{"compound": "SbSc4Te3", "space_group": "P63/mmc, hexagonal", "method": "DFT (r2SCAN)", "heat of formation [eV/atom]": -1.31}
{"compound": "AsP4Y", "space_group": "P21/m, monoclinic", "method": "r2SCAN+rVV10", "heat of formation [eV/atom]": -0.64}
{"compound": "AlCo2Fe2", "space_group": "R-3m, rhombohedral", "method": "DFT (r2SCAN)", "heat of formation [eV/atom]": -0.30}
{"compound": "Co2(HPO2S)(HPO3)·2H2O", "space_group": "Pca21, orthorhombic", "method": "r2SCAN+rVV10", "heat of formation [eV/atom]": -1.25}
{"compound": "Hg3SnO2F6", "space_group": "P-3m1", "method": "HSE06+D3", "heat of formation [eV/atom]": -1.65}
{"compound": "MgO10V5", "space_group": "P1, triclinic", "method": "r2SCAN+U+rVV10", "heat of formation [eV/atom]": -2.51}
{"compound": "GeIn2Se", "space_group": "I-42d, tetragonal", "method": "DFT-PBEsol", "heat of formation [eV/atom]": -0.19}
{"compound": "Pt2CdSb", "space_group": "Fm-3m", "method": "r2SCAN+rVV10", "heat of formation [eV/atom]": -0.21}
{"compound": "RhSbSc", "space_group": "Pnma, orthorhombic", "method": "DFT (r2SCAN)", "heat of formation [eV/atom]": -0.99}
{"compound": "Ra2IrO5", "space_group": "Pnma", "method": "r2SCAN+rVV10", "heat of formation [eV/atom]": -2.05}
{"compound": "C3NZr4", "space_group": "R-3m, rhombohedral", "method": "DFT (r2SCAN)", "heat of formation [eV/atom]": -1.28}
{"compound": "Ca5FeSi6O18", "space_group": "P-1", "method": "DFT (r2SCAN)", "heat of formation [eV/atom]": -3.12}
{"compound": "RbC4O3N2H4Cl", "space_group": "P21/c, monoclinic", "method": "DFT (r2SCAN)", "heat of formation [eV/atom]": -0.80}
{"compound": "AgBi2", "space_group": "P31m, trigonal", "method": "r2SCAN+D4", "heat of formation [eV/atom]": 0.16}
{"compound": "BaMg5Cu2", "space_group": "Immm", "method": "DFT (r2SCAN)", "heat of formation [eV/atom]": -0.05}
{"compound": "magnesium orthoborate", "space_group": "Pnnm, orthorhombic", "method": "DFT (r2SCAN)", "heat of formation [eV/atom]": -2.88}